Simulation summary

[HSE06] wurtzite aluminium nitride in P63mc, Fe_i (remark: a lower state may be missing; this method missed its lab check on levels): zero phonon line (hole capture at charge 0) = 4.05 eV, relaxation energy (hole capture at charge 0) = 0.89 eV, mean phonon energy (hole capture at charge 0) = 73 meV, lower bound on the Huang Rhys factor (hole capture at charge 0) = 12.3, classical barrier to nonradiative capture (hole capture at charge 0) = 2.79 eV, emission peak if radiative (hole capture at charge 0) = 3.16 eV
[ωB97M-V//r²SCAN+rVV10] amorphous SiO2 with 4.1 OH per nm², carrying the product of O-H* + Mo(cht)(CO)3 → O-Mo(CO)3(cht·H)*, H2 adsorbed, 1.45 nm² cell (remark: not checked against measurements; one patch of a glass that a learned potential made; the slab has a lower form): molecular adsorption energy (negative if bound) = -0.18 eV
[transition-state theory on RPBE//r²SCAN+rVV10] Cl-terminated Si(100)-(2×1), one Cl per dimer atom, etch step (*Ge)SiCl3 → *GeCl + SiCl2(g) (SiCl2 leaving; once the site has reacted with 2 Cl2; Ge in place of two of the site's Si neighbours), 1.18 nm² surface cell (remark: r2SCAN+rVV10 missed its lab check on barriers; includes the strain of a crowded layer): log10 of the rate constant of crossing the barrier in s⁻¹ (25 °C) = -4.3, log10 of the rate constant of crossing the barrier in s⁻¹ (250 °C) = 3.2, log10 of the rate constant of crossing the barrier in s⁻¹ (600 °C) = 7.2
[LAK on r²SCAN geometries] heavily indium-doped silicon (Fd-3m, 3.12% of sites substituted, 1.5×10²¹ cm⁻³), neutral dopants in a periodic supercell, undoped r2SCAN lattice parameters, without SOC (remark: the same calculation in HSE06 missed its lab check; the mass is rough, as the band is strongly mixed): optical effective mass of the holes = 0.418 m_e, unscreened plasma energy = 2.26 eV
[HSE06] CInTi2 MAX phase, structure optimized with r2SCAN: product ρλ of resistivity and mean free path (constant mean free path, along a) = 14.5 ×10⁻¹⁶ Ω m², product ρλ of resistivity and mean free path (constant mean free path, along c) = 82.9 ×10⁻¹⁶ Ω m², product ρλ of resistivity and mean free path (constant mean free path, from the conductivity's mean over directions) = 20.0 ×10⁻¹⁶ Ω m²
[LAK on r²SCAN geometries] amorphous oxide with a metal composition of In:Ga:Zn = 2:2:1, Ga atom (bonded to 3 O; to 4 O without the defect; 3.10 Å from the defect) at interstitial H (charge -1; as a hydroxyl; nearest metals Zn at 2.5 Å, In at 2.7 Å, Zn at 2.7 Å, In at 3.0 Å and Ga at 3.1 Å) (remark: such values missed their lab check; a learned potential made the glass; metals trap two of the electrons, and in HSE06 such forms are almost never as stable as charge +1): quadrupole coupling C_Q of ⁷¹Ga = 19.5 MHz
[DD-RSH-CAM] beta-gallium sesquioxide in C2/m, Ta_Ga, Wyckoff position 4i, 6-fold coordinated by O, average bond length 2.00 Å (remark: a lower state may be missing): emission width at 300 K (hole capture at charge +1) = 0.74 eV
[r2SCAN] Ti→Al substitution (Ti in place of Al) at the Σ3 (112)[1-10] symmetric tilt GB in CsCl-structure NiAl, substituted for the most compressed Al atom, one solute atom per 0.80 nm² of grain boundary (remark: not checked against measurements): segregation energy from a substitutional site in bulk NiAl (negative if bound) = -0.06 eV
[binary-encounter-Bethe (BEB) theory on Hartree-Fock orbitals with an ωB97M-V threshold] gaseous Y(SH)3, name: tris(sulfanyl)yttrium (remark: not checked against measurements; Hartree-Fock's electronic state may differ from DFT's): total electron-impact ionization cross section at 10 eV = 0.0314 Å², total electron-impact ionization cross section at 12 eV = 1.31 Å², total electron-impact ionization cross section at 15 eV = 4.03 Å², total electron-impact ionization cross section at 20 eV = 8.24 Å², total electron-impact ionization cross section at 30 eV = 12.9 Å², total electron-impact ionization cross section at 50 eV = 16.0 Å²
[r2SCAN] melt-quenched amorphous InGaZnO4 (quench rate 3 K/ps), Ga atom (bonded to 4 O; 2.60 Å from the defect) at interstitial H (charge +1; as a hydroxyl; nearest metals Zn at 2.6 Å, Ga at 2.6 Å, Zn at 2.7 Å, In at 2.8 Å and In at 3.2 Å) (remark: such values missed their lab check; a learned potential made the glass; includes a lasting rearrangement of the glass): quadrupole coupling C_Q of ⁷¹Ga = 13.3 MHz, field-gradient asymmetry η = 0.46
[r²SCAN+rVV10//rev-vdW-DF2] an adlayer of NO on Mo/N-terminated β-Mo2N(001), 1.08 nm² cell (remark: not checked against measurements; the surface itself rearranges): mean adsorption energy per adsorbate (negative if bound) (13.9 per nm²) = -2.42 eV, mean adsorption energy per adsorbate (negative if bound) (14.8 per nm²) = -2.23 eV, mean adsorption energy per adsorbate (negative if bound) (16.7 per nm²) = -2.00 eV
[harmonic transition-state theory on RPBE//rev-vdW-DF2] reaction Cu(hfac)* → Cu(CF3C(O)CC(CF3)O)* + H* on Cu(111), hfac: hexafluoroacetylacetonate: log10 of the forward rate constant in s⁻¹ (200 °C) = -19.8, log10 of the forward rate constant in s⁻¹ (300 °C) = -14.0, log10 of the forward rate constant in s⁻¹ (400 °C) = -9.9, log10 of the backward rate constant in s⁻¹ (300 °C, per site at unit coverages) = -0.9
[r2SCAN] rocksalt magnesium monoxide, H_i, charge -1, Td symmetry, atom: the defect's H, with 4 Mg and 4 O as neighbours: on-site force constant (stiffest axis, with all other atoms held) = 10.8 eV/Å², on-site force constant (middle axis, with all other atoms held) = 10.8 eV/Å², on-site force constant (softest axis, with all other atoms held) = 10.8 eV/Å², harmonic zero-point energy with H less that with D = 92 meV
[r²SCAN+rVV10] hydroxylated hexagonal La2O3(0001), with 10.0 OH per nm², reaction HfCl4 → HfCl3* + Cl*, 1.20 nm² cell (remark: not checked against measurements; other bonds change too; the slab has a lower form; the surface has many forms, and lower ones may exist): reaction energy (from the separated reactants to the adsorbed products) = -4.13 eV
[HSE06] P21/c HfO2 with 18.8% of the cations replaced by Yb, charge-balanced by O vacancies at 4.69% site concentration, zero stress, one Hf26Yb6O61 special quasirandom structure (SQS): mean static permittivity (at fixed strain) = 16.1, lowest principal static permittivity (at fixed strain) = 14.4, middle principal static permittivity (at fixed strain) = 16.5, highest principal static permittivity (at fixed strain) = 17.4
[B2GP-PLYP-D3(BJ)//ωB97X-D3(BJ)] gas-phase dissociative ionization e⁻ + SnEt2Cl2 → SnEt2Cl + Cl⁺ + 2 e⁻ (remark: not checked against measurements): thermochemical threshold energy at 0 K = 16.92 eV
[rev-vdW-DF2] CH3CH(CH3)NH2* dissociation to CH3CH(CH3)NH* + H* on the NiSi(111) surface exposing both Ni and Si: N-H distance in the transition state (breaking bond) = 1.53 Å, magnitude of the transition state's imaginary frequency (rigid slab) = 1103 cm-1, net Bader charge on the adsorbate in the transition state = -0.65 e, zero-point correction to the forward barrier = -0.22 eV
[scalar-relativistic ωB97M-V] antimony–platinum neutral-atom pair in isolation, lowest electronic state found, relative to the separated-atom limit (remark: not checked against measurements; lacks spin-orbit coupling, which matters here): interaction energy (2 Å apart) = -0.591 eV, interaction energy (2.2 Å apart) = -2.466 eV
[RPBE//rev-vdW-DF2] Ru(0001) with adsorbed RuOF2 (remark: the same calculation in rev-vdW-DF2 missed its lab check; some starts fell apart, so it may be short-lived): adsorption energy (negative if bound) = -2.91 eV, formation energy (against Ru(s), HF(g), H2O(g) and H2(g)) = 0.99 eV
[r²SCAN + transition-state theory with r²SCAN vibrations] Al2Sc in Fd-3m, ideal stoichiometry (remark: this method missed its lab check on diffusion in compounds; a lower path may exist): Arrhenius activation energy at 300 °C of the net-transport (not tracer) diffusivity of whole formula units = 2.94 eV, log10 of the net-transport (not tracer) diffusivity of whole formula units in cm²/s at 100 °C = -40.5, log10 of the net-transport (not tracer) diffusivity of whole formula units in cm²/s at 300 °C = -26.7, log10 of the net-transport (not tracer) diffusivity of whole formula units in cm²/s at 400 °C = -22.8, prefactor of the net-transport (not tracer) diffusivity of whole formula units = 0.2 cm²/s, activation volume of the net-transport (not tracer) diffusivity of whole formula units = 1.45 atomic volumes
[HSE06] O/2H-MoS2 (adatom on a free-standing monolayer, ε_xx = ε_yy = +2%) (remark: such sites, shapes and spins missed their lab check): net spin moment (charge 0) = 0.0 μB, distance from the O atom to its nearest neighbour, S (charge 0) = 1.46 Å, height of the O atom above the sheet's outer atomic plane (charge 0) = 1.37 Å, Bader charge of the O atom (charge 0) = -1.25 e
[PBE0-D3(BJ)//ωB97X-D3(BJ)] gas-phase ion-pair formation e⁻ + nPrCOOH → nPr⁺ (rearranged) + HOCO⁻ + e⁻, parent molecule: butyric acid (remark: not checked against measurements): thermochemical threshold energy at 0 K = 9.83 eV
[HSE06-D3//r²SCAN+rVV10] SF6 adsorption complex on Si0.5Ge0.5(100)-(2x1) at an hydrogen coverage of one atom per dimer atom, coverage 0.82 per nm², reacted: split into SF4 (unbound) and 2 × F (on Si), 2 S-F bonds opened (remark: not checked against measurements; one random arrangement of the alloy; other products may be lower): reactive adsorption energy from the gas (negative if exothermic) = -3.54 eV
[r²SCAN+rVV10] polar Pca2₁ phase of ZrO2 with 6.25 cat.% Sc and compensating vacancies on 1.56% of O sites, (001)-oriented film at +2% biaxial strain, single Zr30Sc2O63 special quasirandom structure: volume per cation site = 34.86 Å³, mean polar displacement of the anions from their fluorite sites = 0.249 Å, mean in-plane stress (positive if tensile) = 7.8 GPa